DFT results

[r2SCAN+SOC] α-oxygen (O), at 4.5 GPa: largest atomic spin magnetic moment = 0.833 μB, maximum absolute site-resolved orbital moment m_orb = 0.001 μB
[PBEsol+SOC] GdGa3O6 in R3, +2.4% uniaxial strain along [0001]: largest atomic spin magnetic moment = 6.736 μB, maximum absolute site-resolved orbital moment m_orb = 0.018 μB
[r2SCAN meta-GGA] Mn2Ge3S2Se3 in R3m, at 0.5 GPa: largest atomic spin magnetic moment = 4.548 μB
[r2SCAN meta-GGA] CoNiF2Br2 in Pm: largest atomic spin magnetic moment = 2.607 μB
[BEEF-vdW] MgBeCu2F8 in P-1: largest atomic spin magnetic moment = 0.741 μB
[HSE06 hybrid DFT] Fr2RhF5 in P4/mmm: largest atomic spin magnetic moment = 0.001 μB
[DFT (PBEsol)] NiRe2O8 in P-3m1, +3% biaxial strain in the (0001) plane, other dimensions held: largest atomic spin magnetic moment = 1.636 μB
[r2SCAN meta-GGA] MgFeF6 in R-3, +1.6% biaxial strain in the (0001) plane: largest atomic spin magnetic moment = 3.391 μB